Simulation summary

Crystal	Case	Method	Remark	Result
gaseous TaF(NH2)⁻	triplet, anion of: amidofluorotantalum	ωB97X-D3(BJ)	a ground state's spin is unsure	Ta-F distance 1.938 Å; Ta-N distance 2.033 Å; F-Ta-N angle 167 degrees
the reactant complex of the gas-phase abstraction TaF5 + SiH3 → TaF4 + SiH3F	doublet	ωB97X-D3(BJ)	-	Ta-F distance (bond that the reaction breaks) 1.88 Å; Ta-F Mayer bond order (bond that the reaction breaks) 1.01; Si-F distance (bond that the reaction forms) 3.13 Å; Si-F Mayer bond order (bond that the reaction forms) 0.00